r2SCAN gives a Zn atom (bonded to 4 O; 3.68 Å from the defect) at an O vacancy (charge 0; the missing O was bonded to 2 Ga and 1 Zn; nearest metals Ga at 1.4 Å, Ga at 1.5 Å, Zn at 2.8 Å, In at 2.9 Å and In at 3.4 Å) in InGaZnO4 (amorphous) (remark: not checked against measurements; a learned potential made the glass; includes a lasting rearrangement of the glass; with the core hole its sign may differ) a Zn 1s XPS binding energy shift (initial-state approximation) referenced to the mean of all Zn sites in the defect-free film of 0.25 eV and an initial-state Zn 1s core-level binding energy shift relative to the same atom in the defect-free structure of 0.30 eV.
r2SCAN predicts that a Zn atom (bonded to 5 O; 3.74 Å from the defect) at an O vacancy (charge +2; the missing O was bonded to 2 Ga and 1 Zn; nearest metals Ga at 1.8 Å, Zn at 2.0 Å, Ga at 2.7 Å, Zn at 3.0 Å and Zn at 3.5 Å) in amorphous indium gallium zinc oxide with an atomic ratio of In:Ga:Zn = 1:3:6 (remark: not checked against measurements; a learned potential made the glass; includes a lasting rearrangement of the glass; without the cell's charged background, about 0.2 eV higher per unit of positive charge; with the core hole its sign may differ) has a Zn 1s XPS binding energy shift (initial-state approximation) referenced to the mean of all Zn sites in the defect-free film of -0.08 eV and an initial-state Zn 1s core-level binding energy shift relative to the same atom in the defect-free structure of -0.10 eV.
r2SCAN gives a Zn atom (bonded to 4 O; 3.31 Å from the defect) at an O vacancy holding one H (charge -1; as H on metal; the missing O was bonded to 1 In, 1 Ga and 2 Zn; nearest metals In at 1.7 Å, In at 2.1 Å, Zn at 2.2 Å, Ga at 2.7 Å and Zn at 3.2 Å) in amorphous indium gallium zinc oxide with an atomic ratio of In:Ga:Zn = 1:1:2 (remark: not checked against measurements; a learned potential made the glass; metals trap two of the electrons, and in HSE06 such forms are almost never as stable as charge +1; includes a lasting rearrangement of the glass; without the cell's charged background, about 0.2 eV higher per unit of positive charge; with the core hole its sign may differ) a Zn 1s XPS binding energy shift (initial-state approximation) referenced to the mean of all Zn sites in the defect-free film of -0.33 eV and an initial-state Zn 1s core-level binding energy shift relative to the same atom in the defect-free structure of 0.01 eV.
r2SCAN predicts that a Zn atom (bonded to 4 O; 3.57 Å from the defect) at an O vacancy holding two H (charge 0; as two H on metals; the missing O was bonded to 1 In and 3 Zn; nearest metals Zn at 2.1 Å, Zn at 2.1 Å, Zn at 2.3 Å, In at 2.3 Å and Zn at 3.2 Å) in amorphous In-Zn oxide (In:Zn = 1:3) (remark: not checked against measurements; a learned potential made the glass; with the core hole its sign may differ) has a Zn 1s XPS binding energy shift (initial-state approximation) referenced to the mean of all Zn sites in the defect-free film of -0.17 eV and an initial-state Zn 1s core-level binding energy shift relative to the same atom in the defect-free structure of -0.04 eV.
r2SCAN gives a Zn atom (bonded to 4 O; 1.78 Å from the defect) at an O vacancy (charge +2; the missing O was bonded to 2 In and 2 Zn; nearest metals Zn at 1.8 Å, In at 2.3 Å, Zn at 2.9 Å, In at 2.9 Å and Zn at 3.2 Å) in amorphous indium gallium zinc oxide with an atomic ratio of In:Ga:Zn = 2:1:2 (remark: not checked against measurements; a learned potential made the glass; without the cell's charged background, about 0.2 eV higher per unit of positive charge; with the core hole its sign may differ) a Zn 1s XPS binding energy shift (initial-state approximation) referenced to the mean of all Zn sites in the defect-free film of 0.50 eV and an initial-state Zn 1s core-level binding energy shift relative to the same atom in the defect-free structure of 0.16 eV.
r2SCAN predicts that a Zn atom (bonded to 4 O; 2.55 Å from the defect) at interstitial H (charge +1; as a hydroxyl; nearest metals Zn at 2.4 Å, Zn at 2.6 Å, In at 2.7 Å, In at 2.9 Å and Zn at 3.0 Å) in amorphous In-Ga-Zn oxide (In:Ga:Zn = 5:1:6) (remark: not checked against measurements; a learned potential made the glass; without the cell's charged background, about 0.2 eV higher per unit of positive charge; with the core hole its sign may differ) has a Zn 1s XPS binding energy shift (initial-state approximation) referenced to the mean of all Zn sites in the defect-free film of 0.47 eV and an initial-state Zn 1s core-level binding energy shift relative to the same atom in the defect-free structure of 0.17 eV.
r2SCAN predicts that a Zn atom (bonded to 5 O; 3.63 Å from the defect) at an O vacancy (charge +2; the missing O was bonded to 1 In, 1 Ga and 2 Zn; nearest metals Zn at 2.1 Å, Zn at 2.1 Å, In at 2.4 Å, Ga at 2.6 Å and In at 3.0 Å) in amorphous indium gallium zinc oxide with an atomic ratio of In:Ga:Zn = 2:1:3 (remark: not checked against measurements; a learned potential made the glass; without the cell's charged background, about 0.2 eV higher per unit of positive charge; with the core hole its sign may differ) has a Zn 1s XPS binding energy shift (initial-state approximation) referenced to the mean of all Zn sites in the defect-free film of -0.21 eV and an initial-state Zn 1s core-level binding energy shift relative to the same atom in the defect-free structure of -0.05 eV.